First-principles data

Within r2SCAN on HSE06 geometries, B on Si's site next to a vacancy of Si in diamond cubic Si (Fd-3m) (charge 0, spin 1/2, about Cs symmetry, nucleus: Si with 3 Si at 2.37 to 2.47 Å, 3.7 Å from the atom with the most spin, mean of 2 alike) is found to have a Voronoi spin population of the atom of 0.036 electrons.

In$_\text{Si}$ in 4H-silicon carbide (4H polytype, charge 0, spin 1/2, on the hexagonal site of Si, about C1 symmetry, nucleus: Si with 4 C at 1.86 to 1.90 Å, 1.86 Å from the atom with the most spin) was studied in PBEsol on HSE06 geometries, where its Voronoi spin population of the atom equals 0.011 electrons.